DFT results

## luzonite Ga$_{0.75}$Al$_{0.25}$As in No. 215, Sb-on-Al substitution, ordered phase of the alloy
DD-RSH-CAM results
distance from the Sb atom to its nearest neighbour, As (charge +2): 2.59 Å
displacement of the Sb atom from the lattice site (charge +2): 0.00 Å
distance from the Sb atom to its nearest neighbour, As (charge -1): 2.64 Å
displacement of the Sb atom from the lattice site (charge -1): 0.97 Å